BiIn3Se2Te4 in Imm2 by PW91 => theoretical band gap Eg 0.00 eV
δ-Ni5Ga3, -1% uniaxial deformation along [001] by DFT-PBEsol => maximum distance from Ni to its first-shell neighbors 2.612 Å, mean strain normal to the load axis 0.381 %
Pb3HfNb2O9 in Cmmm, #65 by DFT (r2SCAN) => atomic volume 13.6 A^3/atom
Mg2SnSiO6 in R3, #146 by DFT-PBE => static dielectric constant ε0 11.2
MoIrSiGe in Pmm2, #25, at 3 GPa by DFT (r2SCAN) => atomic volume 13.8 A^3/atom
Cs2SnI6 in Fm-3m by HSE06@PBE => theoretical band gap Eg 0.96 eV
PbAl2HfO6 in R32, #155 by PBE0@PBE => theoretical minimum direct band gap 5.448 eV
Cd3TeS2 in Cmc21, +1.2% uniaxial strain along [100] by PET-OMAD-S (machine-learned potential) => atomic volume 27.6 A^3/atom